Crystal, Space group, Functional, Result, experiment
ScAlO3, R3c, PBEsol, volumetric mass density 4.084 g cm⁻³; average nearest-neighbor distance ⟨dNN⟩ 1.913 Å; a-axis lattice constant 5.070 Å; lattice parameter c 13.14 Å; average distance between Al and its 6 nearest neighbours 1.921 Å, "ScAlO3 (perovskite, Pnma): density 4.28 g/cm³"
barium calcium copper oxide BaCaCu4O4, "I-4m2, no. 119", r²SCAN, volumetric mass density 5.494 g cm⁻³; average nearest-neighbor distance ⟨dNN⟩ 1.958 Å; a-axis lattice constant 5.551 Å; lattice parameter c 9.724 Å; average distance between Ca and its 2 nearest neighbours 2.283 Å; average distance between Ba and its 2 nearest neighbours 2.583 Å, -